crystal; functional; nearest-neighbor Al distance at the saddle point of the minimum-barrier hop [angstrom]; hTS of the easiest hop (zero at the clean surface's outermost atom) [angstrom]; Hirshfeld spin moment (absolute value) of the diffusing adatom at the top of the lowest hopping barrier [μB]
individual gold atom adsorbed on the (111) surface of aluminum under an equibiaxial compressive strain of 3%; r2SCAN+rVV10; 2.44; 1.84; 0.00